DFT results

We ran RPBE + dilute-defect thermodynamics on Al$_{\mathrm{Ni}}$ in Ni$_{5}$Al$_{3}$ [Cmmm, orthorhombic] (site of multiplicity 2 and symmetry mmm, with the a axis shorter than b) (remark: not checked against measurements) and found that its apparent activation energy of defect formation at 300 °C in the perfectly stoichiometric compound is 0.41 eV, its effective formation energy at 300 °C with 0.2 at.% excess Al is 0.00 eV and its effective formation energy at 300 °C with 0.2 at.% excess Ni is 0.83 eV. We ran HSE06 on r2SCAN geometries on an In atom (neighbours O at 2.05, 2.07, 2.10, 2.17 and 2.35 Å; nearest metal Zn at 2.91 Å; 4.66 Å from the defect) at interstitial H (charge 0; as H on metal; nearest metals Zn at 1.7 Å, Ga at 2.0 Å, Zn at 3.3 Å, Zn at 3.7 Å and In at 3.7 Å) in low-density a-InGaZnO$_{4}$ model with ρ = 4.75 g·cm⁻³ (remark: a learned potential made the glass; the structure isn't a minimum in HSE06; this method's Ga and In couplings were 30 to 70% too small in two measured radicals; the isotropic part lacks core polarization; this form is never the stable one in HSE06) and found that its isotropic part of the ¹¹⁵In hyperfine tensor is -64.6 MHz, its ¹¹⁵In A-tensor principal value (smallest by absolute value) is -60.6 MHz, its ¹¹⁵In hyperfine interaction along the principal axis of second-strongest coupling is -65.2 MHz and its ¹¹⁵In hyperfine coupling tensor principal component (largest in magnitude) is -67.9 MHz. When the Hf$_{\mathrm{Si}}$–V$_{\mathrm{O}}$ center in alpha-quartz silica [P3$_{2}$21, trigonal] (net spin 0 μB at charge +2 and 1 μB at charge +1, in a metastable form at charge +1) is calculated with DFT-HSE06 (remark: it has rearranged away from the named sites; one charge is never the lowest (negative U); an unsure charge correction; one vibration describes it poorly; such values missed their lab check), the Huang–Rhys S of the final charge state +2 after a vertical transition at the geometry of charge state +1 is 57, the effective harmonic phonon energy of the q = +2 potential energy curve in the +2/+1 configuration coordinate diagram is 19 meV, the Huang–Rhys S of the final charge state +1 after a vertical transition at the geometry of charge state +2 is 100, the effective harmonic phonon energy of the q = +1 potential energy curve in the +2/+1 configuration coordinate diagram is 19 meV and the emission bandwidth at 0 K for hole capture by a center of charge +1 is 0.48 eV. We ran HISS + transition-state theory with a kT/h prefactor on a Si dangling bond (backed by two Si and one Ge, a model of the Pb1 centre) near the interface of SiO$_{2}$ on biaxially strained Si$_{0.5}$Ge$_{0.5}$(001) (in-plane lattice constant of Si) (1.0 Å into the Si0.5Ge0.5 from interface 1, total charge +1, reaction: Si-H + H in a bond of the channel → bare Si + H2) (remark: one path at one site in one model; the same calculation in HSE06 missed its lab check) and found that its log10 of the backward rate constant in s⁻¹, including ZPE correction, at 125 °C is 3.9 and its log10 of the backward rate constant in s⁻¹, including ZPE correction, at 400 °C is 7.8. When gaseous MoH2F2 (name: difluorodihydridomolybdenum) is calculated with ωB97M-V//ωB97X-D3(BJ) (remark: a ground state's spin is unsure), the Mo 4d AO contribution to the ionized MO (vertical ionization) is 79 %, the F 2p AO contribution to the ionized MO (vertical ionization) is 18 % and the r$_{rms}$ (ionized orbital, vertical ionization) is 1.2 Å. When the reaction [CHO2]* + Mo(CO)6 → [CHO2]Mo(CO)5* + CO at a full inhibitor layer of HCOOH (bound by HCOOH + NH2* → CHO2* + NH3; 4.3 per nm²) on amorphous Si$_{3}$N$_{4}$ with surface densities of 4.3 NH$_{2}$ and 4.3 NH per nm² (1.16 nm² cell, gas at 10 Pa) is calculated with transition-state theory on ωB97M-V//r2SCAN+rVV10 (remark: not checked against measurements; its edge-sharing tetrahedra may be unusually reactive; one patch of a glass that a learned potential made; the separated products may be too high; the slab has a lower form; with estimated vibrations), the log10 of the rate coefficient for desorption of the gaseous product in s⁻¹ at 250 °C is 12.9. When O interstitial in 1:4:1 (In:Ga:Zn) amorphous In-Ga-Zn oxide (at a site where it rests at charge 0 as a peroxide ion, with O bonded to Ga at 1.95 Å, Ga at 2.09 Å, and O bonded to Ga at 1.92 Å, Ga at 1.96 Å, Fermi level at the conduction band minimum, against ½O2) is calculated with DD-PBE0 (remark: a learned potential made the glass; not checked against measurements, and a related check on crystals missed; a single hole may be bound too weakly; one site in one model), the E$_{form}$, charge state -1 is -0.51 eV. We ran r2SCAN+rVV10//rev-vdW-DF2 on atomic H adsorbed on Mo(110) precovered with 6.8 N per nm² (1.75 nm² cell) (remark: the same calculation in rev-vdW-DF2 missed its lab check on clean surfaces; the clean surface's cell may differ in width) and found that its change in adsorption energy relative to the clean surface (positive = weaker binding) is 0.15 eV. When gaseous Pt(MeCp)(CH3)3 is calculated with ωB97X-D3(BJ), the dipole moment μ is 1.75 D. When the gas-phase silylation Cu(dmap)2 + SiH4 → Cu(SiH3)(dmap) + Hdmap (Hdmap: 1-dimethylamino-2-propanol, dmap: 1-dimethylamino-2-propoxide) is calculated with transition-state theory with Eckart tunneling on PBE0-D3(BJ)//ωB97X-D3(BJ) (remark: not checked against measurements), the common logarithm of the high-pressure limiting rate coefficient in cm³ molecule⁻¹ s⁻¹ at 100 °C is -24.2, the common logarithm of the high-pressure limiting rate coefficient in cm³ molecule⁻¹ s⁻¹ at 200 °C is -21.8, the common logarithm of the high-pressure limiting rate coefficient in cm³ molecule⁻¹ s⁻¹ at 300 °C is -20.2 and the common logarithm of the high-pressure limiting rate coefficient in cm³ molecule⁻¹ s⁻¹ at 400 °C is -19.0. When the removal of one surface atom as Ge(g) on initially clean Ge(100)-p(2×2) with buckled dimers after adsorption of 6.3 N atoms per nm² (1.28 nm² cell) is calculated with RPBE//r2SCAN+rVV10 (remark: not checked against measurements; a rebuilt layer, which a real surface needn't reach; an upper bound), the removal energy of the most easily removed site found, with surface species providing any ligands is 4.43 eV. We ran ωB97M-V/SMD//B3LYP-D4 on the aqueous cleavage of the Si-Ge bond of Si(OSiH3)3-GeH3 (a cluster model of SiGe under its native oxide) by water (3 further explicit waters, in pure water, associative path) (remark: this method missed its lab check; ωB97M-V's barriers for Ge and SiGe are far above those from measured etch rates) and found that its Gibbs free energy barrier at 25 °C (largest rise from the reactants or any preceding minimum) is 92.3 kJ mol⁻¹ and its log10 of the Eyring rate constant per bond (s⁻¹) in pure water at 25 °C is -3.4. We ran scalar-relativistic r2SCAN on the isolated neutral Cr–Rb diatomic system (lowest electronic state found, classical scattering by the repulsive part of the potential, by centre-of-mass energy) (remark: not checked against measurements) and found that its σ$_{MT}$(E = 100 eV) is 4.03 Å², its σ$_{MT}$(E = 300 eV) is 2.45 Å², its σ$_{MT}$(E = 1000 eV) is 1.30 Å² and its σ$_{MT}$(E = 3000 eV) is 0.639 Å². We ran r2SCAN+rVV10 on the reaction [C11H19O2]* + Ru(tmm)(CO)3 → [C11H19O2]Ru(tmm)(CO)2* + CO (Ru(tmm)(CO)3 = tricarbonyl(trimethylenemethane)ruthenium) at a full inhibitor layer of 2,2,6,6-tetramethyl-3,5-heptanedione (enol) (bound by Hthd → C11H19O2* + ½ H2; 1.9 per nm²) on bare Ru(0001) slab (1.57 nm² cell) (remark: not checked against measurements) and found that its reaction energy from the separated reactants to the adsorbed products is 1.56 eV and its energy of the separated products relative to the separated reactants is 1.79 eV. When Ni(CH$_{2}$CHCH$_{2}$)$_{2}$* → Ni(CH$_{2}$CHCH$_{2}$)* + CH$_{2}$CHCH$_{2}$* on Ni/Si-terminated NiSi(111) is calculated with harmonic transition-state theory on r2SCAN+rVV10//rev-vdW-DF2 (remark: the same calculation in rev-vdW-DF2 missed its lab check on barriers), the log10(k$_{1}$/s⁻¹), forward step, T = 200 °C is 6.3, the log10(k$_{1}$/s⁻¹), forward step, T = 300 °C is 7.4, the log10(k$_{1}$/s⁻¹), forward step, T = 400 °C is 8.1, the log10 of the backward rate constant in site⁻¹ s⁻¹ at 300 °C and unit coverages is -8.0 and the log10 of the reactive uptake coefficient per gas-surface collision at T = 300 °C is 0.0. We ran a mean-field microkinetic model on RPBE//rev-vdW-DF2 (worse than guessing on published processes) on thermal AB-cycle ALD of Al$_{3}$Ti (A = Ti(CH$_{3}$)Cl$_{3}$, B = AlH(CH$_{3}$)$_{2}$) on Al-terminated Al$_{3}$Ti(110) (doses: 10 Pa for 2 s then 100 Pa for 10 s, with 5 s purges) (remark: this model missed its lab check; the model has no sink for the precursor's carbon, so any that stays limits growth; saturation is unsure, as dense layers rebuild the surface; the cycles deposit an excess of the co-reactant's metal; the co-reactant alone keeps depositing its own metal) and found that its net growth per cycle of aluminum at a deposition temperature of 100 °C is 530 atoms/nm², its net growth per cycle of titanium at a deposition temperature of 100 °C is 0.00 atoms/nm², its net growth per cycle of aluminum at a deposition temperature of 400 °C is 25000 atoms/nm² and its net growth per cycle of titanium at a deposition temperature of 400 °C is 0.0081 atoms/nm².